{"formula": "Ni2CoTi3(PO4)6", "sg": "P1", "xc": "r2SCAN+U", "dNN(P–O) [angstrom]": 1.48, "dNN(Ti–O) [angstrom]": 1.86, "dNN(Co–O) [angstrom]": 1.98, "dNN(Ni–O) [angstrom]": 2.08}
{"formula": "CaPt3Ga4", "sg": "P4/mmm", "xc": "DFT-r2SCAN", "bulk modulus K [GPa]": 117}
{"formula": "EuNi5", "sg": "P6/mmm", "xc": "DFT-r2SCAN", "reflectance at a wavelength of 450 nm [%]": 58, "reflectance at a wavelength of 550 nm [%]": 61, "reflectance at a wavelength of 633 nm [%]": 62, "reflectance at a wavelength of 650 nm [%]": 62}
{"formula": "Zr3SnC", "sg": "Cmcm", "xc": "DFT-r2SCAN", "dNN(Zr–C) [angstrom]": 2.30, "dNN(Zr–Sn) [angstrom]": 3.01}